First-principles data

[ωB97M-V/SMD//B3LYP-D4] OH⁻ attack on a Si(OSiH3)(OH)2-OSiH3 cluster representing SiO2 with Si–O bond rupture in aqueous medium, no further explicit waters, etchant at 1 mol/L, associative path (remark: this method missed its lab check; with so few waters the barrier may be far off): gas-phase ΔEel part of the activation Gibbs energy at 25 °C = 13.7 kJ/mol, continuum solvation contribution to ΔG‡ at 25 °C = 37.5 kJ/mol, ΔZPE term of the free-energy barrier ΔG‡ at 25 °C = -0.3 kJ/mol, thermal enthalpy correction to ΔG‡ (excluding ZPE) at 25 °C = -3.6 kJ/mol, -TΔS term in the Gibbs free energy barrier at 25 °C = 8.6 kJ/mol
[ωB97M-V/SMD//B3LYP-D4] the aqueous cleavage of the Si-O bond of Si(OH)3-OAl(OH)2(H2O) (a cluster model of a silicate of Al) by HF, 3 further explicit waters, etchant at 1 mol/L, associative path (remark: this method missed its lab check; the metal has fewer neighbors than in many solids, so may react far more easily than its film; the metal may hold too few waters; forms with a further bridge, which can be much lower, were left out): gas-phase ΔEel part of the activation Gibbs energy at 25 °C = -40.6 kJ/mol, continuum solvation contribution to ΔG‡ at 25 °C = 70.3 kJ/mol, ΔZPE term of the free-energy barrier ΔG‡ at 25 °C = 3.3 kJ/mol, thermal enthalpy correction to ΔG‡ (excluding ZPE) at 25 °C = -6.4 kJ/mol, -TΔS term in the Gibbs free energy barrier at 25 °C = 17.4 kJ/mol
[ωB97M-V/SMD//B3LYP-D4] aqueous cleavage of the Ge-H bond of Ge(GeH3)3-H (a cluster model of germanium) by HF with H3O⁺, 3 further explicit waters, etchant at 1 mol/L, its parts already together, direct path with no adduct (remark: this method missed its lab check; ωB97M-V's barriers for Ge and SiGe are far above those from measured etch rates): gas-phase ΔEel part of the activation Gibbs energy at 25 °C = 42.1 kJ/mol, continuum solvation contribution to ΔG‡ at 25 °C = 36.4 kJ/mol, ΔZPE term of the free-energy barrier ΔG‡ at 25 °C = -0.6 kJ/mol, thermal enthalpy correction to ΔG‡ (excluding ZPE) at 25 °C = 4.4 kJ/mol, -TΔS term in the Gibbs free energy barrier at 25 °C = 47.7 kJ/mol
[ωB97M-V/SMD//B3LYP-D4] breaking of the Si-N bond of the SiN_x model cluster Si(NHSiH3)2F-NHSiH3 by the H3PO4/H3O⁺ pair in water, 3 further explicit waters, etchant at 1 mol/L, its parts already together, associative path (remark: this method missed its lab check; ωB97M-V's Si-N barriers are far below those from measured etch rates): gas-phase ΔEel part of the activation Gibbs energy at 25 °C = -58.5 kJ/mol, continuum solvation contribution to ΔG‡ at 25 °C = 10.9 kJ/mol, ΔZPE term of the free-energy barrier ΔG‡ at 25 °C = 18.3 kJ/mol, thermal enthalpy correction to ΔG‡ (excluding ZPE) at 25 °C = -0.4 kJ/mol
[ωB97M-V/SMD//B3LYP-D4] neutral Ti–O bond hydrolysis in Ti(OH)F2–OTi(OH)3 (TiO2 cluster model) in water, 3 further explicit waters, in pure water, hydrolysis (remark: this method missed its lab check; the metal has fewer neighbors than in many solids, so may react far more easily than its film; the metal may hold too few waters; ωB97M-V's barriers on metals are below measured ones; forms with a further bridge, which can be much lower, were left out): gas-phase ΔEel part of the activation Gibbs energy at 25 °C = 58.0 kJ/mol, continuum solvation contribution to ΔG‡ at 25 °C = -18.8 kJ/mol, ΔZPE term of the free-energy barrier ΔG‡ at 25 °C = -0.3 kJ/mol, thermal enthalpy correction to ΔG‡ (excluding ZPE) at 25 °C = -3.6 kJ/mol, -TΔS term in the Gibbs free energy barrier at 25 °C = 5.7 kJ/mol
[ωB97M-V/SMD//B3LYP-D4] aqueous cleavage of the Si-O bond of Si-OH at a corner of the cage Si4O6, whose other corners bear H (a cluster model of SiO2) by HF2⁻, 3 further explicit waters, etchant at 1 mol/L, associative path (remark: this method missed its lab check): gas-phase ΔEel part of the activation Gibbs energy at 25 °C = -33.4 kJ/mol, continuum solvation contribution to ΔG‡ at 25 °C = 60.9 kJ/mol, ΔZPE term of the free-energy barrier ΔG‡ at 25 °C = 0.0 kJ/mol, thermal enthalpy correction to ΔG‡ (excluding ZPE) at 25 °C = -1.7 kJ/mol, -TΔS term in the Gibbs free energy barrier at 25 °C = 3.3 kJ/mol
[ωB97M-V/SMD//B3LYP-D4] Si–Si bond breaking by HF attack on SiH2(SiH3)-SiH3 in water (cluster model for Si), 6 further explicit waters, etchant at 1 mol/L, associative path (remark: this method missed its lab check): gas-phase ΔEel part of the activation Gibbs energy at 25 °C = 75.0 kJ/mol, continuum solvation contribution to ΔG‡ at 25 °C = -17.2 kJ/mol, ΔZPE term of the free-energy barrier ΔG‡ at 25 °C = -2.9 kJ/mol, thermal enthalpy correction to ΔG‡ (excluding ZPE) at 25 °C = 2.9 kJ/mol, -TΔS term in the Gibbs free energy barrier at 25 °C = 46.4 kJ/mol
[ωB97M-V/SMD//B3LYP-D4] H3PO4-aided aqueous reaction of water with the SiBN model cluster Si(NH2)3-NHBH2 that breaks the Si–N bond, 3 further explicit waters, etchant at 1 mol/L, associative path (remark: this method missed its lab check; probably overstates the barrier, as another protonated group would leave first; ωB97M-V's Si-N barriers are far below those from measured etch rates): gas-phase ΔEel part of the activation Gibbs energy at 25 °C = 271.0 kJ/mol, continuum solvation contribution to ΔG‡ at 25 °C = -169.7 kJ/mol, ΔZPE term of the free-energy barrier ΔG‡ at 25 °C = -2.7 kJ/mol, thermal enthalpy correction to ΔG‡ (excluding ZPE) at 25 °C = 0.7 kJ/mol, -TΔS term in the Gibbs free energy barrier at 25 °C = -3.4 kJ/mol
[ωB97M-V/SMD//B3LYP-D4] oxidative attack of Br2 on the Ge–Te bond of the GeH2(OH)–TeGeH3 cluster model of GeTe in water, 3 further explicit waters, etchant at 1 mol/L, multistep oxidation (remark: this method missed its lab check): gas-phase ΔEel part of the activation Gibbs energy at 25 °C = -74.9 kJ/mol, continuum solvation contribution to ΔG‡ at 25 °C = 33.5 kJ/mol, ΔZPE term of the free-energy barrier ΔG‡ at 25 °C = 9.0 kJ/mol, thermal enthalpy correction to ΔG‡ (excluding ZPE) at 25 °C = -2.6 kJ/mol
[ωB97M-V/SMD//B3LYP-D4] aqueous cleavage of the Si-N bond of SiCl(OH)2-NHSiH3 (a cluster model of nitride with leftover Cl) by OH⁻ with N(CH3)4⁺, 3 further explicit waters, etchant at 1 mol/L, its parts already together, associative path (remark: this method missed its lab check; ωB97M-V's Si-N barriers are far below those from measured etch rates): gas-phase ΔEel part of the activation Gibbs energy at 25 °C = 17.7 kJ/mol, continuum solvation contribution to ΔG‡ at 25 °C = 58.6 kJ/mol, ΔZPE term of the free-energy barrier ΔG‡ at 25 °C = -8.6 kJ/mol, thermal enthalpy correction to ΔG‡ (excluding ZPE) at 25 °C = -4.5 kJ/mol, -TΔS term in the Gibbs free energy barrier at 25 °C = 8.8 kJ/mol
[ωB97M-V/SMD//B3LYP-D4] Sn–O bond-breaking reaction of H3PO4 with the Sn(CH3)(OH)2-OSn(OH)2CH3 cluster (Sn-oxo photoresist model) in water, 3 further explicit waters, etchant at 1 mol/L, a path on which the metal first binds the new group (remark: this method missed its lab check; a deeper minimum may come first, from which it would be higher; rough, as its top isn't a saddle; the metal has fewer neighbors than in many solids, so may react far more easily than its film; the metal may hold too few waters; ωB97M-V's barriers on metals are below measured ones; forms with a further bridge, which can be much lower, were left out): gas-phase ΔEel part of the activation Gibbs energy at 25 °C = -95.9 kJ/mol, continuum solvation contribution to ΔG‡ at 25 °C = 137.1 kJ/mol, thermal enthalpy correction to ΔG‡ (excluding ZPE) at 25 °C = 2.2 kJ/mol, -TΔS term in the Gibbs free energy barrier at 25 °C = -7.0 kJ/mol
[ωB97M-V/SMD//B3LYP-D4] OH⁻ attack on a TaO(OH)2-OTaO(OH)2 cluster representing Ta2O5 with Ta–O bond rupture in aqueous medium, 4 further explicit waters, etchant at 1 mol/L, hydrolysis (remark: this method missed its lab check; the metal has fewer neighbors than in many solids, so may react far more easily than its film; the metal may hold too few waters; ωB97M-V's barriers on metals are below measured ones; forms with a further bridge, which can be much lower, were left out): gas-phase ΔEel part of the activation Gibbs energy at 25 °C = 61.6 kJ/mol, continuum solvation contribution to ΔG‡ at 25 °C = -11.7 kJ/mol, ΔZPE term of the free-energy barrier ΔG‡ at 25 °C = 2.9 kJ/mol, thermal enthalpy correction to ΔG‡ (excluding ZPE) at 25 °C = -3.4 kJ/mol, -TΔS term in the Gibbs free energy barrier at 25 °C = 7.3 kJ/mol
[ωB97M-V/SMD//B3LYP-D4] aqueous reaction of HF with Si(OH)3–NH2 (a molecular model of silicon nitride) to cleave the Si–N linkage, 2 further explicit waters, etchant at 1 mol/L, associative path (remark: this method missed its lab check; ωB97M-V's Si-N barriers are far below those from measured etch rates): gas-phase ΔEel part of the activation Gibbs energy at 25 °C = 95.1 kJ/mol, continuum solvation contribution to ΔG‡ at 25 °C = -67.3 kJ/mol, ΔZPE term of the free-energy barrier ΔG‡ at 25 °C = -6.0 kJ/mol, thermal enthalpy correction to ΔG‡ (excluding ZPE) at 25 °C = 0.3 kJ/mol, -TΔS term in the Gibbs free energy barrier at 25 °C = -0.2 kJ/mol
[ωB97M-V/SMD//B3LYP-D4] the aqueous oxidation of the Si-Si bond of SiH(NH2)2-SiH3 (a cluster model of silicon-rich nitride) by peracetic acid, 3 further explicit waters, etchant at 1 mol/L, multistep oxidation (remark: this method missed its lab check): gas-phase ΔEel part of the activation Gibbs energy at 25 °C = -23.6 kJ/mol, continuum solvation contribution to ΔG‡ at 25 °C = -13.9 kJ/mol, ΔZPE term of the free-energy barrier ΔG‡ at 25 °C = 16.1 kJ/mol, thermal enthalpy correction to ΔG‡ (excluding ZPE) at 25 °C = -2.0 kJ/mol, -TΔS term in the Gibbs free energy barrier at 25 °C = 56.3 kJ/mol
[ωB97M-V/SMD//B3LYP-D4] cleavage of the Si–O bond in the cluster model Si(NH2)(OH)2–OSiH3 of silicon oxynitride by HF2⁻ and NH4⁺ in water, 3 further explicit waters, etchant at 1 mol/L, its parts already together, associative path (remark: this method missed its lab check; probably overstates the barrier, as another protonated group would leave first; a lower path may exist): gas-phase ΔEel part of the activation Gibbs energy at 25 °C = 74.4 kJ/mol, continuum solvation contribution to ΔG‡ at 25 °C = -9.2 kJ/mol, ΔZPE term of the free-energy barrier ΔG‡ at 25 °C = -9.1 kJ/mol, thermal enthalpy correction to ΔG‡ (excluding ZPE) at 25 °C = 0.5 kJ/mol, -TΔS term in the Gibbs free energy barrier at 25 °C = 0.9 kJ/mol
[ωB97M-V/SMD//B3LYP-D4] OH⁻ attack on a Si(OH)F2-GeH3 cluster representing SiGe with Si–Ge bond rupture in aqueous medium, 3 further explicit waters, etchant at 1 mol/L, associative path (remark: this method missed its lab check; ωB97M-V's barriers for Ge and SiGe are far above those from measured etch rates): gas-phase ΔEel part of the activation Gibbs energy at 25 °C = 54.7 kJ/mol, continuum solvation contribution to ΔG‡ at 25 °C = -1.7 kJ/mol, ΔZPE term of the free-energy barrier ΔG‡ at 25 °C = -9.9 kJ/mol, thermal enthalpy correction to ΔG‡ (excluding ZPE) at 25 °C = -5.0 kJ/mol, -TΔS term in the Gibbs free energy barrier at 25 °C = 11.4 kJ/mol